Simulation summary

According to DFT-r2SCAN, an In atom (with a share of the trapped electrons; neighbours O at 2.17, 2.20, 2.26 and 2.28 Å; nearest metal In at 3.18 Å; 5.02 Å from the defect) at interstitial H (charge -1; as a hydroxyl; nearest metals Zn at 2.5 Å, In at 2.7 Å, In at 2.7 Å, In at 2.9 Å and Ga at 3.1 Å) in In-Ga-Zn oxide (amorphous, 4:2:3 metal atomic ratio) (remark: such values missed their lab check, which had only other elements; a learned potential made the glass; it may ionize in a larger cell; metals trap two of the electrons, and in HSE06 such forms are almost never as stable as charge +1) has a C_Q(¹¹⁵In) of 217 MHz and a η$_Q$ of 0.23.
At the HSE06 on r²SCAN geometries level, an In atom (bonded to 5 O; to 6 O without the defect; 2.64 Å from the defect) at an O vacancy (charge +2; the missing O was bonded to 2 In and 1 Zn; nearest metals Zn at 2.0 Å, In at 2.0 Å, In at 2.6 Å, Ga at 3.1 Å and Ga at 3.2 Å) in amorphous InGaZnO$_4$ cooled from the melt at 270 K/ps (remark: such values missed their lab check, which had only other elements; a learned potential made the glass) shows a C_Q(¹¹⁵In) of 184 MHz.
According to LAK on r²SCAN geometries, an In atom (bonded to 5 O; 3.97 Å from the defect) at an O vacancy (charge 0; the missing O was bonded to 3 In; nearest metals In at 1.7 Å, In at 2.1 Å, In at 2.3 Å, In at 3.3 Å and In at 4.0 Å) in amorphous In2O3 (remark: such values missed their lab check, which had only other elements; a learned potential made the glass; the structure isn't a minimum in HSE06; it may ionize in a larger cell) has a C_Q(¹¹⁵In) of -100 MHz.
At the DFT-r2SCAN level, an In atom (bonded to 5 O at 2.04 to 2.24 Å) in In-Ga-Zn oxide (amorphous, 2:2:1 metal atomic ratio) (quenched structure 3, no defects) (remark: such values missed their lab check, which had only other elements; a learned potential made the glass) shows a C_Q(¹¹⁵In) of 194 MHz and a η$_Q$ of 0.79.
At the LAK on r²SCAN geometries level, an In atom (bonded to 6 O; 3.87 Å from the defect) at interstitial H (charge -1; as H on metal; nearest metals Zn at 1.7 Å, Zn at 1.8 Å, In at 2.6 Å, In at 2.9 Å and Ga at 3.0 Å) in In-Ga-Zn oxide (amorphous, 5:1:6 metal atomic ratio) (remark: such values missed their lab check, which had only other elements; a learned potential made the glass; usually not the lowest form at this charge) shows a C_Q(¹¹⁵In) of -212 MHz.
At the HSE06 on r²SCAN geometries level, an In atom (bonded to 6 O at 2.09 to 2.38 Å) in amorphous indium-zinc oxide (1:1 In:Zn) (quenched structure 2, no defects) (remark: such values missed their lab check, which had only other elements; a learned potential made the glass) shows a C_Q(¹¹⁵In) of 137 MHz.
According to LAK on r²SCAN geometries, an In atom (with a share of the trapped electrons; neighbours O at 2.11, 2.23, 2.25 and 2.27 Å; nearest metal In at 2.83 Å; 3.62 Å from the defect) at interstitial H (charge -1; as a hydroxyl; nearest metals Ga at 2.4 Å, In at 2.8 Å, In at 3.0 Å, In at 3.1 Å and In at 3.1 Å) in amorphous In-Ga-Zn oxide (In:Ga:Zn = 10:1:1) (remark: such values missed their lab check, which had only other elements; a learned potential made the glass; metals trap two of the electrons, and in HSE06 such forms are almost never as stable as charge +1; includes a lasting rearrangement of the glass; the sign means little, as η is near 1) has a C_Q(¹¹⁵In) of -173 MHz and a η$_Q$ of 0.98.
At the LAK on r²SCAN geometries level, an In atom (bonded to 5 O; 3.89 Å from the defect) at an O vacancy holding one H (charge +1; as H on metal; the missing O was bonded to 3 In; nearest metals In at 2.0 Å, In at 2.2 Å, In at 2.5 Å, Ga at 3.4 Å and In at 3.4 Å) in amorphous indium-gallium oxide (1:1 In:Ga) (remark: such values missed their lab check, which had only other elements; a learned potential made the glass) shows a C_Q(¹¹⁵In) of 220 MHz.
At the DFT-r2SCAN level, an In atom (with a share of the trapped electrons; neighbours O at 2.15, 2.18, 2.19, 2.24 and 2.41 Å; nearest metal Ga at 2.73 Å; 1.94 Å from the defect) at an O vacancy (charge 0; the missing O was bonded to 1 In and 2 Ga; nearest metals Ga at 1.2 Å, In at 1.9 Å, Ga at 2.1 Å, Ga at 3.3 Å and Zn at 3.4 Å) in amorphous In-Ga-Zn oxide (In:Ga:Zn = 2:1:2) (remark: such values missed their lab check, which had only other elements; a learned potential made the glass; it may ionize in a larger cell; the sign means little, as η is near 1) shows a C_Q(¹¹⁵In) of -142 MHz and a η$_Q$ of 0.94.
According to DFT-r2SCAN, an In atom (neighbours O at 2.15, 2.15, 2.21 and 2.28 Å; H at 1.75 Å; nearest metal Zn at 2.87 Å; 1.75 Å from the defect) at interstitial H (charge -1; as H on metal; nearest metals In at 1.8 Å, In at 2.5 Å, In at 2.9 Å, In at 3.2 Å and Zn at 3.3 Å) in amorphous In-Ga-Zn oxide (In:Ga:Zn = 2:1:3) (remark: such values missed their lab check, which had only other elements; a learned potential made the glass; usually not the lowest form at this charge) has a C_Q(¹¹⁵In) of -384 MHz and a η$_Q$ of 0.24.
According to DFT-r2SCAN, an In atom (bonded to 6 O; 3.84 Å from the defect) at interstitial H (charge -1; as H on metal; nearest metals Ga at 1.6 Å, In at 2.1 Å, Ga at 2.9 Å, Ga at 3.3 Å and Ga at 3.7 Å) in In-Ga-Zn oxide (amorphous, 2:1:1 metal atomic ratio) (remark: such values missed their lab check, which had only other elements; a learned potential made the glass; usually not the lowest form at this charge; includes a lasting rearrangement of the glass; the sign means little, as η is near 1) has a C_Q(¹¹⁵In) of -108 MHz and a η$_Q$ of 0.98.
According to LAK on r²SCAN geometries, an In atom (bonded to 6 O; to 5 O without the defect; 2.66 Å from the defect) at interstitial H (charge -1; as a hydroxyl; nearest metals Zn at 2.2 Å, In at 2.4 Å, In at 2.6 Å, In at 2.7 Å and Ga at 3.0 Å) in In-Ga-Zn oxide (amorphous, 3:1:2 metal atomic ratio) (remark: such values missed their lab check, which had only other elements; a learned potential made the glass; metals trap two of the electrons, and in HSE06 such forms are almost never as stable as charge +1) has a C_Q(¹¹⁵In) of 161 MHz.
According to DFT-r2SCAN, an In atom (bonded to 6 O at 2.10 to 2.36 Å) in In-Ga-Zn oxide (amorphous, 3:1:1 metal atomic ratio) (quenched structure 4, no defects) (remark: such values missed their lab check, which had only other elements; a learned potential made the glass) has a C_Q(¹¹⁵In) of -203 MHz and a η$_Q$ of 0.71.
At the LAK on r²SCAN geometries level, an In atom (bonded to 6 O at 2.10 to 2.44 Å) in In-Ga-Zn oxide (amorphous, 5:1:3 metal atomic ratio) (quenched structure 2, no defects) (remark: such values missed their lab check, which had only other elements; a learned potential made the glass) shows a C_Q(¹¹⁵In) of 110 MHz.
According to HSE06 on r²SCAN geometries, an In atom (with a share of the trapped electrons; neighbours O at 2.19, 2.20, 2.27, 2.42 and 2.44 Å; nearest metal In at 2.97 Å; 2.66 Å from the defect) at interstitial H (charge -1; as a hydroxyl; nearest metals In at 2.5 Å, In at 2.7 Å, In at 2.7 Å, In at 2.7 Å and In at 2.8 Å) in amorphous indium-gallium oxide (3:1 In:Ga) (remark: such values missed their lab check, which had only other elements; a learned potential made the glass; it may ionize in a larger cell; metals trap two of the electrons, and in HSE06 such forms are almost never as stable as charge +1) has a C_Q(¹¹⁵In) of -230 MHz and a η$_Q$ of 0.34.
At the DFT-r2SCAN level, an In atom (bonded to 5 O; 1.83 Å from the defect) at an O vacancy (charge 0; the missing O was bonded to 1 In, 1 Ga and 2 Zn; nearest metals Ga at 1.7 Å, Zn at 1.7 Å, In at 1.8 Å, Zn at 2.3 Å and In at 3.4 Å) in In-Ga-Zn oxide (amorphous, 1:1:2 metal atomic ratio) (remark: such values missed their lab check, which had only other elements; a learned potential made the glass; the sign means little, as η is near 1) shows a C_Q(¹¹⁵In) of 194 MHz and a η$_Q$ of 0.93.